PBEsol on HSE06 geometries gives interstitial H (charge +1; 0.2 Å into the Si from the interface; nearest its centre are H at 0.0 Å, Si at 1.6 Å and Si at 1.7 Å) in a stack of SiO2/Si(001) stack (structure 2) (remark: atoms' shifts narrowly missed their lab check; one small model of the interface; includes a wider rearrangement of the stack; atoms move off their sites) an initial-state Si 2p binding-energy shift caused by the defect (one atom 1.6 Å from the defect's centre) of 0.90 eV, an initial-state Si 2p binding-energy shift caused by the defect (one atom 1.7 Å from the defect's centre) of 0.95 eV, an initial-state O 1s binding-energy shift caused by the defect (one atom 2.5 Å from the defect's centre) of 0.74 eV, an initial-state O 1s binding-energy shift caused by the defect (one atom 2.6 Å from the defect's centre, the lower in value of 2 sorts there) of 0.77 eV, an initial-state O 1s binding-energy shift caused by the defect (one atom 2.6 Å from the defect's centre, the higher in value of 2 sorts there) of 0.85 eV and an initial-state Si 2p binding-energy shift caused by the defect (one atom 3.0 Å from the defect's centre, the lower in value of 2 sorts there) of 0.59 eV.
PBEsol on HSE06 geometries predicts that a Si dangling bond (backed by three Si) (charge -1; 0.3 Å into the Si from the Si/SiO2 interface at the channel's lower face; nearest its centre are Si at 0.0 Å, Si at 2.4 Å and Si at 2.4 Å) in a stack of HfO2/SiO2 on Si(001) (model 2) (remark: atoms' shifts narrowly missed their lab check; one small model of the interface) has an initial-state Si 2p binding-energy shift caused by the defect (one atom 0.0 Å from the defect's centre) of -0.97 eV, an initial-state Si 2p binding-energy shift caused by the defect (one atom 2.4 Å from the defect's centre, the lower in value of 2 sorts there) of -0.55 eV, an initial-state Si 2p binding-energy shift caused by the defect (mean over 2 atoms 2.4 Å from the defect's centre, the higher in value of 2 sorts there) of -0.44 eV, an initial-state O 1s binding-energy shift caused by the defect (one atom 3.3 Å from the defect's centre) of -0.48 eV, an initial-state O 1s binding-energy shift caused by the defect (one atom 3.4 Å from the defect's centre) of -0.32 eV and an initial-state Si 2p binding-energy shift caused by the defect (one atom 3.7 Å from the defect's centre) of -0.38 eV.
PBEsol on HSE06 geometries predicts that a Si dangling bond (backed by three C) (charge -1; 0.4 Å into the 4H-SiC from the interface at the Si face (0001) of 4H-SiC; nearest its centre are Si at 0.0 Å, C at 2.0 Å and C at 2.0 Å) in a stack of model 3 of the polar SiO2/4H-SiC interfaces (remark: atoms' shifts narrowly missed their lab check; one small model of the interface) has an initial-state Si 2p binding-energy shift caused by the defect (mean over 4 atoms 3.3 Å from the defect's centre) of -0.56 eV, an initial-state O 1s binding-energy shift caused by the defect (one atom 3.3 Å from the defect's centre) of -0.50 eV and an initial-state O 1s binding-energy shift caused by the defect (mean over 2 atoms 3.5 Å from the defect's centre) of -0.46 eV.